Calculated properties

atomic Cl adlayer on Ni(111), 0.85 nm² cell | optB88-vdW//rev-vdW-DF2 (remark: not checked against measurements) | ΔE_f per adsorbate at 1.2 nm^-2 vs. Cl2(g), mean: -2.23 eV | ΔE_f per adsorbate at 3.5 nm^-2 vs. Cl2(g), mean: -2.23 eV | ΔE_f per adsorbate at 4.7 nm^-2 vs. Cl2(g), mean: -2.22 eV | ΔE_f per adsorbate at 5.9 nm^-2 vs. Cl2(g), mean: -2.16 eV | ΔE_f per adsorbate at 7.1 nm^-2 vs. Cl2(g), mean: -2.08 eV | ΔE_f per adsorbate at 8.3 nm^-2 vs. Cl2(g), mean: -2.01 eV
Al-terminated Al3Ti(110) with an adlayer of O atoms, 1.4 nm² cell | r2SCAN+rVV10//rev-vdW-DF2 (remark: not checked against measurements; the surface itself rearranges; lies above a mixture of thinner and denser layers in rev-vdW-DF2; may be too high, as it was run without spin; may be far too high, as forms that rebuild the surface were set aside) | ΔE_f per adsorbate at 12.9 nm^-2 vs. O2(g), mean: -4.52 eV | ΔE_f per adsorbate at 15.0 nm^-2 vs. O2(g), mean: -4.53 eV | ΔE_f per adsorbate at 17.1 nm^-2 vs. O2(g), mean: -4.57 eV
SiH3* on Mo(111), 1.2 nm² cell | RPBE//rev-vdW-DF2 | average formation energy per adsorbed species at 0.8 per square nanometre, relative to SiH4 and H2 in the gas phase: -2.06 eV | average formation energy per adsorbed species at 5.0 per square nanometre, relative to SiH4 and H2 in the gas phase: -2.32 eV | average formation energy per adsorbed species at 5.8 per square nanometre, relative to SiH4 and H2 in the gas phase: -2.34 eV
CH3O adlayer on the Si-terminated TiSi(210) surface (b < c < a), 0.97 nm² cell | RPBE//rev-vdW-DF2 (remark: not checked against measurements; the surface itself rearranges; at best metastable in rev-vdW-DF2) | mean energy of formation per adspecies at a surface density of 12.3 nm⁻², relative to CH4(g), H2O(g) and H2(g): 1.66 eV